DFT results

We ran r2SCAN+rVV10 on the ligand transfer F* + SiBr(CH3)3 → Br* + SiF(CH3)3, which hands Br to a top Zn atom (originally bonded to 4 F and 1 O) on fluorinated wurtzite ZnO(10-10) with 11.9 F/nm² (1.34 nm² slab cell) (remark: not checked against measurements; the surface is metastable, as it has a lower form) and found that its energy of the most strongly bound state found relative to the separated reactants is -2.02 eV and its reaction energy from the most strongly bound state found to the separated products is 0.83 eV.

We ran rev-vdW-DF2 on an ordered monolayer of the phosphonic acid C11H26NO3P (R-PO(OH)2 → RPO3H* + ½ H2, R = 11-aminoundecyl) on (111) face of bare nickel (1-molecule cell, 3.85 molecules/nm²) (remark: this kind of calculation missed its lab check; such changes were mostly too negative) and found that its work-function modification Δϕ due to the coating is -1.76 eV.

We ran r2SCAN+rVV10 on the band of the antisymmetric Ru-Al stretch of Al bonded to eight Al and Ru (mixed with the motion of the slab's own bonds; one mode per cell) at the reacting site after the step RuCp2 → Ru(C5H5)* + C5H5* on bare Al(111) (1.1 nm² cell) (remark: the product may have lower forms) and found that its mean length of the bonds involved in the stretch is 2.368 angstrom and its Cartesian interatomic force constant along the bond is 7.4 eV/Å².

When the W-N pair (W on Mo's site and interstitial N) in Mo (Im-3m) (108-site supercell, 3.93 Å apart, sharing 1 host neighbour, N beside 6 Mo) is calculated with r²SCAN, the minimum N-Mo distance is 1.94 angstrom.

We ran RPBE//rev-vdW-DF2 on the surface reaction RhCl3(ads) → RhCl2(ads) + Cl(ads) on Al/Rh-terminated RhAl(110) initially covered with CH3CH(CH2)CH3 at 3.0 per nm² (slab cell with a surface area of 1.01 nm²) (remark: the layer rearranges into a higher form than its reference, and a lower one may exist; an adsorbed state may be short-lived; it may split as it lands) and found that its Ea from the adsorbed reactant is 0.27 eV.

We ran r²SCAN on Os at the Cd position (OsCd) in cubic cadmium telluride (overall spin moment 0 μB when the defect charge is +2, 1 μB when it is +1) (remark: this method missed its lab check) and found that its double donor level (+2/+1) above Ev is 0.33 eV and its double donor level (+2/+1) below Ec is 0.84 eV.

We ran r2SCAN+rVV10 on Se-for-anion substituted Pca21 HfO2, 1.56% of the anion sites (Hf32O63Se supercell, zero stress) and found that its average dynamical charge of Hf, Born (transverse) is 5.21 e, its average dynamical charge of O, Born (transverse) is -2.62 e and its average dynamical charge of Se, Born (transverse) is -1.60 e.

We ran HSE on Ir at the Al position (IrAl) in corundum (alumina) (charge -1, spin 1/2, about C1 symmetry, nucleus: O with 3 Al at 1.77 to 1.89 Å and 1 Ir at 2.20 Å, 2.2 Å from the atom with the most spin) and found that its p contribution to the site's PAW-sphere spin magnetisation is 0.075 electrons.

When the Y–H complex (Y_Zr–H_i) in monoclinic zirconia (P21/c) (charge -1, spin 1/2, about C1 symmetry, nucleus: Zr with 7 O at 2.14 to 2.26 Å and 1 H at 2.35 Å, with the most spin) is calculated with r2SCAN on HSE06 geometries (remark: this charge is never the stable one), the Voronoi atomic spin population ρ is 0.322 electrons.

We ran r2SCAN ΔSCF on r2SCAN+rVV10 geometries on a Cl atom (bonded to Ta; Cl-Ta 2.36 Å) of intact adsorbed TaCl5 on clean CoSi2(111) surface with Si–Co–Si trilayer termination (adsorbate coverage of 0.91 per nm²) (remark: not checked against measurements; at best metastable, as a reacted form is lower) and found that its initial-state part of the Cl 2p3/2 shift (relative to Cl bonded to Ta in gaseous TaCl5, a mean over 5 such atoms, after adding the adsorbate-free surface's work function) is -0.92 eV.

We ran r²SCAN on an O atom (neighbours Ga at 1.92 Å (which has 4 O), Zn at 2.00 Å (4 O), Zn at 2.01 Å (4 O), Zn at 2.15 Å (4 O); 3.04 Å from the defect) at an O vacancy (charge 0; the missing O was bonded to 2 Ga and 1 Zn; nearest metals Ga at 1.7 Å, Zn at 1.9 Å, Ga at 2.9 Å, Ga at 3.0 Å and Ga at 3.6 Å) in amorphous Ga-Zn oxide (Ga:Zn = 1:1) (remark: not checked against measurements; a learned potential made the glass; includes a lasting rearrangement of the glass; with the core hole its sign may differ) and found that its initial-state contribution to the O 1s binding energy shift from the average over O atoms in the defect-free film is 0.60 eV and its O 1s binding energy shift without final-state effects, relative to the same atom in the absence of the defect is 1.11 eV.

When Zr on Ti's site in amorphous Ru50Ti50 (mean over sites) is calculated with RPBE on r2SCAN geometries (remark: not checked against measurements; a learned potential made the glass; some hops don't start from their lowest state; only 1 site gave a value; sites were chosen for an easy hop of the host's atom), the Eb(solute–V_Ti), neighbouring pair, positive for attraction is 0.00 eV and the Em into a neighbouring V_Ti is 0.32 eV.

We ran r2SCAN+rVV10 on the band of the antisymmetric Ru-C stretch of CH bonded to two C and Ru (one mode per cell) at the reacting site after the step O-H* + RuCp2 → O-Ru(C5H5)* + CpH on OH-covered monoclinic HfO2(-111) (2.3 terminal OH nm⁻², 2.3 bridging OH nm⁻²) (1.3 nm² per periodic cell) (remark: the product may have lower forms) and found that its mean length of the bonds involved in the stretch is 2.144 angstrom and its Cartesian interatomic force constant along the bond is 7.5 eV/Å².

When the reaction Rh(C2H4)(Cp)* → Rh(C2H4)* + (Cp)* on Rh(100) is calculated with RPBE//rev-vdW-DF2 (remark: a bond is so stretched that an adsorbate may be little more than its pieces; a pose with a barely broken bond is lower; the barrier may be far too high, as the path may not begin at the reactant's lowest pose), the Ea from the adsorbed reactant is 0.45 eV.

We ran r²SCAN on a regular Zn-O bond near the interface of an amorphous Al2O3 film on ZnO(11-20) (0.1 Å into the ZnO from interface 1, total charge 0, reaction: Zn-O + H2 → Zn-H + H-O) (remark: one path at one site in one model; not checked against measurements) and found that its apparent activation energy relative to the separated neutral site and gas-phase H2 is 2.44 eV and its energy change from the isolated neutral site and gaseous H2 to the final state is 2.04 eV.

When interstitial H near the interface of monoclinic ZrO2(001) on amorphous SiO2 (0.4 Å into the amorphous SiO2 from interface 1, bonded to 1 O at charge +1, bonded to 2 Zr at charge -1) is calculated with HISS (remark: one site in one model; a metastable level in HSE06; the H stays a proton, with its electrons on the stack's own atoms; its depth differs with its charge; the same calculation in HSE06 missed its lab check), the trap level Et(0/-1) above EV of monoclinic ZrO2 is 4.11 eV.